Computed values

Task: estimate the PET-OMat-S (machine-learned potential) result for MoCrIr6 (space group P4/mmm, tetragonal) (uniaxial [100] strain of -1.5%).
Answer: strain energy 5.423 meV per atom and uniaxial tensile stress (negative in compression) -8.201 GPa